First-principles data

According to r2SCAN, an O atom (bonded to 3 Zn; 2.94 Å from the defect) at an O vacancy holding one H (charge -1; as H on metal; the missing O was bonded to 1 In, 1 Ga and 1 Zn; nearest metals Ga at 1.8 Å, Zn at 2.1 Å, In at 2.3 Å, Zn at 2.9 Å and Zn at 3.2 Å) in a-InGaZnO4 (low density, 5.24 g/cc) (remark: not checked against measurements; a learned potential made the glass; it may ionize in a larger cell; metals trap two of the electrons, and in HSE06 such forms are almost never as stable as charge +1; without the cell's charged background, about 0.2 eV higher per unit of positive charge; with the core hole its sign may differ) has an initial-state O 1s binding-energy shift (relative to its element's mean in the defect-free film) of -0.28 eV and an initial-state O 1s binding-energy shift (relative to the same atom without the defect) of 0.15 eV.